Computed values

cadmium indium sulfide (CdIn$_{2}$S$_{4}$) (#160)
functional: CAM-B3LYP
calculated minimum direct band gap: 3.195 eV
measured: CdIn2S4 (spinel, Fd-3m): smallest direct gap 2.62 eV (300 K, allowed transition, optical)

BaNiPb$_{2}$ intermetallic (#63), +1% uniaxial strain along [100], other dimensions held
functional: DFT (PBEsol)
DOS near E$_{F}$ (about ±0.2 eV): 0.689 states/eV per atom
strain energy per atom: 0.635 meV atom⁻¹
uniaxial stress (+ tensile, − compressive): 0.705 GPa

ordered Mg$_{0.5}$Hg$_{0.5}$PbAs$_{2}$ (#82), +0.5% biaxial strain in the (001) plane
functional: DFT (PBEsol)
atomic volume: 29 Å3/atom

MgLu3Rh3Cu2 (Amm2), +0.8% biaxial strain in the (001) plane
functional: DFT (PBEsol)
atomic volume: 18 Å3/atom

lithium thallium niobium oxide (Li$_{2}$TlNbO$_{4}$) (#121)
functional: r2SCAN meta-GGA
atomic volume: 14 Å3/atom

barium tin oxide (Ba$_{4}$Sn$_{3}$O$_{10}$) (#139)
functional: r2SCAN meta-GGA
enthalpy of formation: -2.6 eV per atom

AgCuCe$_{2}$O$_{2}$S$_{2}$ (#11)
functional: SevenNet-l3i5 (machine-learned potential)
enthalpy of formation: -1.9 eV per atom

magnesium lead hydride (Mg$_{2}$PbH$_{6}$) (#162)
functional: r2SCAN meta-GGA
C$_{13}$: 29.06 GPa
C$_{33}$: 54.67 GPa
C$_{44}$: 31.00 GPa
Poisson's ratio (Hill): 0.274
polycrystalline longitudinal elastic wave velocity v$_{l}$: 4.377 km/s
polycrystalline shear wave velocity: 2.441 km/s